{"formula": "COS", "sg": "R3m", "xc": "SevenNet-l3i5+D3(BJ) (machine-learned potential)", "Hill-averaged shear modulus GH [GPa]": 3.67, "isotropic Young's modulus in the Voigt–Reuss–Hill (VRH) scheme [GPa]": 7.87, "elastic stiffness c11 [GPa]": 7.09, "elastic stiffness c12 [GPa]": 0.66, "elastic stiffness c13 [GPa]": -2.62, "elastic stiffness c33 [GPa]": 26.15}
{"formula": "SrNa2S2", "sg": "I4/mmm", "case": "lattice fixed to that of SrAg2S2", "xc": "PBEsol", "Hill-averaged shear modulus GH [GPa]": 14.28, "isotropic Young's modulus in the Voigt–Reuss–Hill (VRH) scheme [GPa]": 39.67, "elastic stiffness c11 [GPa]": 106.1, "elastic stiffness c12 [GPa]": 26.82, "elastic stiffness c13 [GPa]": 37.45}
{"formula": "In7Bi3As2Sb2", "sg": "R3m", "xc": "PET-MAD-S 1.6 (machine-learned potential)", "Hill-averaged shear modulus GH [GPa]": 20.21, "isotropic Young's modulus in the Voigt–Reuss–Hill (VRH) scheme [GPa]": 52.25, "elastic stiffness c11 [GPa]": 73.28, "elastic stiffness c12 [GPa]": 28.79, "elastic stiffness c13 [GPa]": 24.12, "elastic stiffness c33 [GPa]": 76.97}
{"formula": "Fe3PtNi12", "sg": "P4/mmm", "xc": "PET-OMat-S (machine-learned potential)", "Hill-averaged shear modulus GH [GPa]": 91.93, "isotropic Young's modulus in the Voigt–Reuss–Hill (VRH) scheme [GPa]": 236.1, "elastic stiffness c11 [GPa]": 256.8, "elastic stiffness c12 [GPa]": 144.7, "elastic stiffness c13 [GPa]": 144.9, "elastic stiffness c33 [GPa]": 257.3}
{"formula": "Ca3ZnO", "sg": "Pm-3m", "xc": "r2SCAN", "remark": "doubtful", "Hill-averaged shear modulus GH [GPa]": 35.01, "isotropic Young's modulus in the Voigt–Reuss–Hill (VRH) scheme [GPa]": 85.62, "elastic stiffness c11 [GPa]": 84.58, "elastic stiffness c12 [GPa]": 34.91, "νH": 0.223, "longitudinal acoustic velocity (polycrystalline average) [km/s]": 5.700}
{"formula": "InHBr2", "sg": "I4/mcm", "xc": "WC", "Hill-averaged shear modulus GH [GPa]": 7.18, "isotropic Young's modulus in the Voigt–Reuss–Hill (VRH) scheme [GPa]": 19.16, "elastic stiffness c11 [GPa]": 34.66, "elastic stiffness c12 [GPa]": 21.36, "elastic stiffness c13 [GPa]": 16.22}
{"formula": "Co2PdPtNi5", "sg": "P-1", "case": "P-1 ordered phase, 100% dissimilar pairs", "xc": "EAM (force field)", "Hill-averaged shear modulus GH [GPa]": 63.81, "isotropic Young's modulus in the Voigt–Reuss–Hill (VRH) scheme [GPa]": 171.9, "highest zone-center phonon frequency of the computed cell [1/cm]": 293.4, "energy per atom referenced to the Cm atomic arrangement [meV per atom]": -0.662, "νH": 0.347, "longitudinal acoustic velocity (polycrystalline average) [km/s]": 4.923}
{"formula": "Zr4FePdP2", "sg": "Pm", "xc": "PET-OMat-S (machine-learned potential)", "Hill-averaged shear modulus GH [GPa]": 52.96, "isotropic Young's modulus in the Voigt–Reuss–Hill (VRH) scheme [GPa]": 140.8, "νH": 0.330, "longitudinal acoustic velocity (polycrystalline average) [km/s]": 5.469, "polycrystalline transverse sound velocity [km/s]": 2.757, "θD^el [K]": 354.2}
{"formula": "V6C3P", "sg": "R3", "xc": "PET-OMAD-S (machine-learned potential)", "Hill-averaged shear modulus GH [GPa]": 91.32, "isotropic Young's modulus in the Voigt–Reuss–Hill (VRH) scheme [GPa]": 242.3, "elastic stiffness c11 [GPa]": 363.9, "elastic stiffness c12 [GPa]": 208.8, "elastic stiffness c13 [GPa]": 161.3, "elastic stiffness c33 [GPa]": 321.2}
{"formula": "YCuCoP2", "sg": "I-4m2", "xc": "PET-OMat-S (machine-learned potential)", "Hill-averaged shear modulus GH [GPa]": 68.41, "isotropic Young's modulus in the Voigt–Reuss–Hill (VRH) scheme [GPa]": 174.4, "elastic stiffness c11 [GPa]": 236.9, "elastic stiffness c12 [GPa]": 59.96, "elastic stiffness c13 [GPa]": 94.09, "elastic stiffness c33 [GPa]": 190.5}
{"formula": "ScIn2Al2Sb5", "sg": "R3m", "xc": "PET-OMAD-S (machine-learned potential)", "Hill-averaged shear modulus GH [GPa]": 13.87, "isotropic Young's modulus in the Voigt–Reuss–Hill (VRH) scheme [GPa]": 37.82, "elastic stiffness c11 [GPa]": 71.74, "elastic stiffness c12 [GPa]": 31.92, "elastic stiffness c13 [GPa]": 31.50, "elastic stiffness c33 [GPa]": 82.34}
{"formula": "Hg5Se4Te", "sg": "R3m", "xc": "PET-MAD-S 1.6 (machine-learned potential)", "Hill-averaged shear modulus GH [GPa]": 12.64, "isotropic Young's modulus in the Voigt–Reuss–Hill (VRH) scheme [GPa]": 34.60, "elastic stiffness c11 [GPa]": 65.75, "elastic stiffness c12 [GPa]": 34.65, "elastic stiffness c13 [GPa]": 30.80, "elastic stiffness c33 [GPa]": 71.46}
{"formula": "Hf5Zn3", "sg": "P4/mmm", "xc": "MACE-MPA-0 (machine-learned potential)", "Hill-averaged shear modulus GH [GPa]": 44.00, "isotropic Young's modulus in the Voigt–Reuss–Hill (VRH) scheme [GPa]": 116.8, "elastic stiffness c11 [GPa]": 166.0, "elastic stiffness c12 [GPa]": 71.15, "elastic stiffness c13 [GPa]": 105.3, "elastic stiffness c33 [GPa]": 120.3}
{"formula": "CaLaCuSSe2", "sg": "Cmcm", "xc": "PBEsol", "Hill-averaged shear modulus GH [GPa]": 26.29, "isotropic Young's modulus in the Voigt–Reuss–Hill (VRH) scheme [GPa]": 68.09, "νH": 0.295, "longitudinal acoustic velocity (polycrystalline average) [km/s]": 4.165, "polycrystalline transverse sound velocity [km/s]": 2.246}
{"formula": "Li5CoSeO2", "sg": "P4/mmm", "xc": "MACE-MPA-0 (machine-learned potential)", "Hill-averaged shear modulus GH [GPa]": 30.05, "isotropic Young's modulus in the Voigt–Reuss–Hill (VRH) scheme [GPa]": 75.48, "elastic stiffness c11 [GPa]": 93.88, "elastic stiffness c12 [GPa]": 15.14, "elastic stiffness c13 [GPa]": 38.80, "elastic stiffness c33 [GPa]": 94.64}
{"formula": "Y3Rh2PdIn3", "sg": "P-62m", "xc": "PET-OMAD-S (machine-learned potential)", "Hill-averaged shear modulus GH [GPa]": 30.13, "isotropic Young's modulus in the Voigt–Reuss–Hill (VRH) scheme [GPa]": 82.04, "elastic stiffness c11 [GPa]": 134.4, "elastic stiffness c12 [GPa]": 83.99, "elastic stiffness c13 [GPa]": 85.09, "elastic stiffness c33 [GPa]": 114.1}
{"formula": "MgLi2SiS2Se2", "sg": "C2", "xc": "PET-MAD-S 1.6 (machine-learned potential)", "Hill-averaged shear modulus GH [GPa]": 19.47, "isotropic Young's modulus in the Voigt–Reuss–Hill (VRH) scheme [GPa]": 50.58, "νH": 0.299, "longitudinal acoustic velocity (polycrystalline average) [km/s]": 4.949, "polycrystalline transverse sound velocity [km/s]": 2.651, "θD^el [K]": 316.5}
{"formula": "Ag2CuPTe4", "sg": "I-4", "xc": "PET-MAD-S 1.6 (machine-learned potential)", "Hill-averaged shear modulus GH [GPa]": 15.29, "isotropic Young's modulus in the Voigt–Reuss–Hill (VRH) scheme [GPa]": 41.36, "elastic stiffness c11 [GPa]": 64.22, "elastic stiffness c12 [GPa]": 41.76, "elastic stiffness c13 [GPa]": 40.24, "elastic stiffness c33 [GPa]": 51.79}
{"formula": "LaCdGeI", "sg": "R-3m", "xc": "PET-OMat-S+D3(BJ) (machine-learned potential)", "Hill-averaged shear modulus GH [GPa]": 12.66, "isotropic Young's modulus in the Voigt–Reuss–Hill (VRH) scheme [GPa]": 33.52, "elastic stiffness c11 [GPa]": 82.79, "elastic stiffness c12 [GPa]": 21.66, "elastic stiffness c13 [GPa]": 14.44, "elastic stiffness c33 [GPa]": 39.41}
{"formula": "Nb3Al2Mo3", "sg": "Immm", "xc": "MACE-MPA-0 (machine-learned potential)", "Hill-averaged shear modulus GH [GPa]": 67.28, "isotropic Young's modulus in the Voigt–Reuss–Hill (VRH) scheme [GPa]": 181.2, "νH": 0.347, "longitudinal acoustic velocity (polycrystalline average) [km/s]": 6.064, "polycrystalline transverse sound velocity [km/s]": 2.937, "θD^el [K]": 385.9}
{"formula": "IrRu4Ag3", "sg": "P3m1", "xc": "PET-OMat-S (machine-learned potential)", "Hill-averaged shear modulus GH [GPa]": 72.14, "isotropic Young's modulus in the Voigt–Reuss–Hill (VRH) scheme [GPa]": 190.7, "elastic stiffness c11 [GPa]": 361.3, "elastic stiffness c12 [GPa]": 130.8, "elastic stiffness c13 [GPa]": 92.29, "elastic stiffness c33 [GPa]": 272.7}
{"formula": "TaZrCo4Mo2", "sg": "P-4m2", "xc": "PET-OMat-S (machine-learned potential)", "Hill-averaged shear modulus GH [GPa]": 52.84, "isotropic Young's modulus in the Voigt–Reuss–Hill (VRH) scheme [GPa]": 144.0, "elastic stiffness c11 [GPa]": 263.3, "elastic stiffness c12 [GPa]": 111.0, "elastic stiffness c13 [GPa]": 153.0, "elastic stiffness c33 [GPa]": 208.6}
{"formula": "Ga6PAs2Sb3", "sg": "P1", "xc": "PET-MAD-S 1.6 (machine-learned potential)", "Hill-averaged shear modulus GH [GPa]": 35.63, "isotropic Young's modulus in the Voigt–Reuss–Hill (VRH) scheme [GPa]": 88.56, "νH": 0.243, "empirically predicted hardness HV [GPa]": 5.380, "longitudinal acoustic velocity (polycrystalline average) [km/s]": 4.460, "polycrystalline transverse sound velocity [km/s]": 2.600}
{"formula": "Cs4RbAuO2Te", "sg": "P4/mmm", "case": "lattice fixed to that of Cs4RbAuO2Se", "xc": "r2SCAN", "Hill-averaged shear modulus GH [GPa]": 9.20, "isotropic Young's modulus in the Voigt–Reuss–Hill (VRH) scheme [GPa]": 24.52, "elastic stiffness c11 [GPa]": 42.51, "elastic stiffness c12 [GPa]": 10.75, "elastic stiffness c13 [GPa]": 15.11}